DFT results

Task: estimate the r2SCAN result for K<sub>2</sub>Rh<sub>3</sub>S<sub>6</sub> (P-31m).
Answer: calculated band-gap energy 0.00 eV

Q: What does r2SCAN give for LiMnTe<sub>2</sub> (P4/mmm)?
A: The calculated band-gap energy is 0.00 eV.

Q: What does HSE06 give for TlAgHfTe<sub>3</sub> (Cmcm)?
A: The calculated band-gap energy is 0.56 eV.

Task: estimate the HSE06 result for Na<sub>3</sub>VO<sub>4</sub> (P-43m).
Answer: calculated band-gap energy 5.61 eV

Q: What does HSE06 give for rorisite (CaClF) (P4/nmm)?
A: The calculated band-gap energy is 7.26 eV.

Q: What does r2SCAN give for ScRhP (P-62m)?
A: The calculated band-gap energy is 0.00 eV.

Q: What does r2SCAN+rVV10 give for Ca<sub>2</sub>SnSbI<sub>5</sub> (P3m1)?
A: The calculated band-gap energy is 1.30 eV.

Task: estimate the r2SCAN result for Zr<sub>6</sub>TcBi<sub>2</sub> (P-62m).
Answer: calculated band-gap energy 0.00 eV